Calculated properties

Task: estimate the PBEsol on HSE06 geometries result for the complex formed by a germanium atom occupying a silicon lattice site and a carbon atom occupying a silicon lattice site in beta-silicon nitride (charge -1, spin 1/2, about C1 symmetry, nucleus: Ge with 4 N at 1.81 to 1.88 Å, part of the defect, 3.02 Å from the atom with the most spin) (remark: the isotropic part lacks core polarization).
Answer: isotropic ⁷³Ge hyperfine coupling a -108 MHz and axial ⁷³Ge hyperfine coupling b (A∥ = a + 2b) -2.51 MHz

Q: What does harmonic transition-state theory on optB88-vdW//rev-vdW-DF2 give for the reaction SiF* + H* → HF* + Si* on Si-terminated ZrSi2(021) (axes c < a < b) (remark: the same calculation in rev-vdW-DF2 missed its lab check on barriers)?
A: The log10 of the forward rate constant in s⁻¹ (200 °C, per site at unit coverages) is -12.1, the log10 of the forward rate constant in s⁻¹ (300 °C, per site at unit coverages) is -7.7, the log10 of the forward rate constant in s⁻¹ (400 °C, per site at unit coverages) is -4.6 and the log10 of the backward rate constant in s⁻¹ (300 °C, per site at unit coverages) is 6.0.